Simulation summary

(110)-oriented Al2CoFe surface (space group Fm-3m, cubic), 4.0 Å slab
functional: r2SCAN meta-GGA
remark: doubtful
work function Φ: 4.49 eV

(111)-oriented La6CSb2 surface (space group Fm-3m, cubic), 11.5 Å slab
functional: r2SCAN+D3(BJ)
surface energy γ: 0.82 J m-2

(100)-oriented Pd5V surface (space group Cmmm, orthorhombic), 3.8 Å slab
functional: HSE06 hybrid DFT
electronic density of states near the Fermi level (within about 0.2 eV): 0.407 states/eV per atom
spin polarization near the Fermi level: 28.64 %
maximum spin magnetic moment on a single atom: 1.743 μ_B

Bi4Li4SeS3 (space group Cm, monoclinic)
functional: LAK
remark: doubtful: it includes the strain energy of another functional's geometry
E_f: -0.79 eV/atom

(101)-oriented Al4Ta2Zr surface (space group I4/mmm, tetragonal), 4.2 Å slab
functional: EAM (force field)
surface energy γ: 1.22 J m-2

Al3PtIrMo3 (space group R3, rhombohedral)
functional: r2SCAN meta-GGA
electronic density of states near the Fermi level (within about 0.4 eV): 0.770 states/eV per atom

SnZr4C2As (space group Amm2, orthorhombic)
functional: DFT (PBEsol)
electronic density of states near the Fermi level (within about 0.4 eV): 0.363 states/eV per atom

(001)-oriented Ti2BN surface (space group Cmcm, orthorhombic), 9.0 Å slab
functional: r2SCAN meta-GGA
avg. NN distance r_NN: 1.947 Å
distance between the top and bottom atomic planes of the slab: 7.657 Å
separation of the closest pair of atoms: 1.750 Å

CaSr2P2O8 (space group R-3m, rhombohedral), Ge atom occupying a P lattice site, 1/8 substitution
functional: DD-RSH-CAM
M_tot per cell: 1 μ_B

PdMg7C4 (space group Immm, orthorhombic), two solute atoms near each other
functional: PBEsol+SOC
remark: doubtful: it includes the strain energy of another functional's geometry
E(pair) − E(isolated defects): -0.373 eV

Sc3Pd2In3 (space group P-62m), (10-10) surface, 19.2 Å film
functional: HSE06 hybrid DFT
electronic density of states near the Fermi level (within about 0.2 eV): 0.528 states/eV per atom

(110)-oriented Co5NbSc4 surface (space group P4/mmm, tetragonal), 8.7 Å slab
functional: r2SCAN meta-GGA
avg. NN distance r_NN: 2.596 Å
distance between the top and bottom atomic planes of the slab: 6.805 Å
separation of the closest pair of atoms: 2.409 Å

(110)-oriented CuAgLa2 surface (space group P4/mmm, tetragonal), 7.9 Å slab
functional: HSE06 hybrid DFT
calculated E_gap: 0.00 eV

Au4Ba3, film with its surfaces parallel to the (010) planes, approximately 12 Å thick, with Cu on the outermost Au sites
functional: DFT (PBEsol)
calculated E_gap: 0.00 eV

HfGeSi2O8 (space group Immm, orthorhombic), neutral Si-on-Hf antisite, supercell of 48 atoms
functional: DD-RSH-CAM
calculated maximum gap around the Fermi energy: 6.149 eV
calculated occupied-unoccupied gap: 6.149 eV

Ti3MgO6, film with its surfaces parallel to the (11-20) planes, thickness ≈ 8 Å, indices referred to the ordered cell, C substituted for the outermost O
functional: r2SCAN meta-GGA
calculated minimum direct energy gap: 0.499 eV

In2Au3Pd4 (space group C2/m, monoclinic)
functional: SOGGA
atomic volume: 16.2 A^3/atom

(10-10)-oriented Al5PdY3 surface (space group P-62m, hexagonal), 12.1 Å slab
functional: DFT (PBEsol)
work function Φ: 3.38 eV

Ir10MoV (space group Imm2, orthorhombic)
functional: r2SCAN meta-GGA
atomic volume: 14.2 A^3/atom

(11-20)-oriented GaTl2LiF6 surface (space group P-3m1, trigonal), 11.7 Å slab
functional: r2SCAN+SOC
remark: doubtful: it includes the strain energy of another functional's geometry
surface energy γ: 0.12 J m-2

TiHf2SiO8 (space group Cmm2, orthorhombic), neutral O monovacancy (site 2 of 4), supercell of 24 atoms
functional: HSE06 hybrid DFT
remark: doubtful: a missing or small moment may come from starting with too little spin, or none
calculated maximum gap around the Fermi energy: 3.116 eV
calculated occupied-unoccupied gap: 0.673 eV

double perovskite NbScSr2O6 (space group P2_1/c, monoclinic), Cl atom occupying an O lattice site (site 2 of 3), 1/24 substitution
functional: HSE06 hybrid DFT
calculated occupied-unoccupied gap: 0.000 eV

Sn12Ti3S15P2Se13 (space group Cm, monoclinic), far configuration
functional: DFT-LDA
calculated occupied-unoccupied gap: 0.000 eV

Au2InSn (space group Pmmn), (100) surface, 4.2 Å film
functional: DFT (PBEsol)
work function Φ: 4.16 eV